Computed values

Within PBEsol on rescaled r2SCAN geometries, the Cl_Cu-N_i pair in cubic copper [Fm-3m] (supercell of 108 sites, d_pair = 2.69 Å, no host neighbors in common, CN(N–Cu) = 5) (remark: not checked against measurements) is found to have a binding energy (positive for attraction) of 0.001 eV.